AgInGa4S4Se4 [P-42m, No. 111] | BLYP | energy of mixing from AgIn5S4Se4 and AgGa5S4Se4 in the P-42m structure: 8.250 meV/atom